We ran r2SCAN on BP (F-43m) with C on 6.25% of the B sites (2.7×10²¹ cm⁻³) (periodic array of neutral dopants, at the undoped r2SCAN lattice, no spin-orbit coupling) (remark: not checked against measurements) and found that its free electrons per dopant is 1.